First-principles data

When S1 Se1 Sn1 (space group R3m) (uniaxial ε_[1-100] = +1.6%, ε⊥ = 0) is calculated with SevenNet-0 (machine-learned potential), the strain energy per atom is 1.028 meV/atom and the axial stress under uniaxial loading (tensile positive) is 0.769 GPa. When Ag1 Cs1 O1 (space group I4/mmm) (+0.75% strain applied along the [100] axis) is calculated with GGA-PBEsol, the strain energy per atom is 0.111 meV/atom and the axial stress under uniaxial loading (tensile positive) is 0.233 GPa. When Mo3 Se1 Te7 W1 (space group Pm) (+0.8% (001) biaxial strain) is calculated with rev-vdW-DF2 (remark: doubtful), the strain energy per atom is 1.220 meV/atom. When V1 W2 (space group Fmmm) (-0.8% (001) biaxial strain) is calculated with MACE-MPA-0 (machine-learned potential), the strain energy per atom is 3.162 meV/atom and the average in-plane stress (tensile positive) is -4.158 GPa. When Al1 O4 Sc1 Zn1 (space group R3m) (-1% (0001) biaxial strain) is calculated with GGA-PBEsol, the strain energy per atom is 2.340 meV/atom and the average in-plane stress (tensile positive) is -3.257 GPa. We ran PET-MAD-S 1.6 (machine-learned potential) on Sb2O5 (space group P21/c) (+0.8% biaxial strain in the (100) plane) and found that its strain energy per atom is 1.482 meV/atom and its average in-plane stress (tensile positive) is 2.580 GPa. When Al1 Ga2 In1 O6 (space group Cm) (+0.5% (100) biaxial strain) is calculated with SevenNet-l3i5 (machine-learned potential), the strain energy per atom is 0.433 meV/atom and the average in-plane stress (tensile positive) is 1.192 GPa. When Ge1 Ni1 Pt1 Si1 (space group Pm) (-2% (010) biaxial strain) is calculated with PET-OMat-S (machine-learned potential), the strain energy per atom is 6.325 meV/atom and the average in-plane stress (tensile positive) is -3.487 GPa.